First-principles data

Task: estimate the r²SCAN result for P replacing Ni at the Σ5 (310) symmetric tilt boundary about [001] in fluorite-structured NiSi2 (most stable site, one solute atom per 0.92 nm²).
Answer: shortest P-Ni distance from the solute 2.26 Å, shortest P-Si distance from the solute 2.30 Å, Bader charge of the P solute -0.75 e and Voronoi cell volume of the P solute 14.8 Å^3